Calculated properties

r²SCAN gives P on the Al sublattice at the Σ7 (321)[-111] symmetric tilt GB of CsCl-ordered NiAl (Γ = 1/0.92 atoms/nm²) (remark: not checked against measurements) a segregation energy at the most stable site, relative to a substitutional site in bulk NiAl (negative = favorable segregation) of -1.02 eV.